DFT results

When triclinic NaNpSn2Cl8 (space group P-1) is calculated with r2SCAN+U, the Sn–Cl nearest-neighbor distance is 2.56 Å, the Np–Cl nearest-neighbor distance is 2.76 Å and the Na–Cl nearest-neighbor distance is 2.84 Å.
When triclinic C12H14FeN2O2S2 (space group P-1) is calculated with r2SCAN+rVV10, the H–C nearest-neighbor distance is 1.08 Å, the C–O nearest-neighbor distance is 1.15 Å, the N–C nearest-neighbor distance is 1.34 Å, the Fe–C nearest-neighbor distance is 1.74 Å and the C–S nearest-neighbor distance is 1.82 Å.
We ran r2SCAN+rVV10 on rhombohedral TlSrTeBr (space group R3m) and found that its Sr–Br nearest-neighbor distance is 3.14 Å, its Sr–Te nearest-neighbor distance is 3.26 Å and its Tl–Te nearest-neighbor distance is 3.27 Å.
When Ca4AsS2Cl (space group I4/mmm) is calculated with r²SCAN, the Ca–As nearest-neighbor distance is 2.81 Å, the Ca–Cl nearest-neighbor distance is 2.89 Å and the Ca–S nearest-neighbor distance is 2.89 Å.
When Mn3S4 (space group P-1) is calculated with r²SCAN, the Mn–S nearest-neighbor distance is 2.34 Å.
We ran r²SCAN on tetragonal Ba5Ga2Sn (space group I4/mcm) and found that its smallest gallium–gallium separation d_min is 2.50 Å, its Ba–Ga nearest-neighbor distance is 3.56 Å and its Ba–Sn nearest-neighbor distance is 3.71 Å.
When triclinic K3Cu2HP4O14 (space group P-1) is calculated with r2SCAN+U, the H–O nearest-neighbor distance is 1.20 Å, the P–O nearest-neighbor distance is 1.50 Å, the Cu–O nearest-neighbor distance is 1.95 Å and the K–O nearest-neighbor distance is 2.71 Å.
When CeTh5N6 (space group C2/m) is calculated with r²SCAN, the Th–N nearest-neighbor distance is 2.55 Å and the Ce–N nearest-neighbor distance is 2.61 Å.
We ran r2SCAN+rVV10 on monoclinic Tl3LaBr6 (space group P2_1/c) and found that its La–Br nearest-neighbor distance is 2.93 Å and its Tl–Br nearest-neighbor distance is 3.22 Å.
We ran r²SCAN on Hf4SnC2S (space group P-6m2) and found that its Hf–C nearest-neighbor distance is 2.28 Å, its Hf–S nearest-neighbor distance is 2.64 Å and its Hf–Sn nearest-neighbor distance is 3.07 Å.
When Sr3Ga2P4 (space group Pnnm) is calculated with r2SCAN+rVV10, the Ga–P nearest-neighbor distance is 2.38 Å and the Sr–P nearest-neighbor distance is 2.99 Å.
When monoclinic La8PdAu2 (space group C2/m) is calculated with r²SCAN, the La–Au nearest-neighbor distance is 3.00 Å and the La–Pd nearest-neighbor distance is 3.10 Å.